compound & space group & case & theory & result \\
\hline
hexagonal ScCo4Si & P-6m2, no. 187 & - & DFT-PBE & density of states N(E) averaged over approximately E_F ± 0.2 eV 1.167 states/eV per atom; DOS spin polarization near E_F -60.31 %; highest spin moment of any atom 1.407 μ_B \\
3C-SiC & F-43m & -3% biaxial strain in the (001) plane & SCAN & softest optical mode frequency at q = 0 (negative if unstable) 817.5 cm-1 \\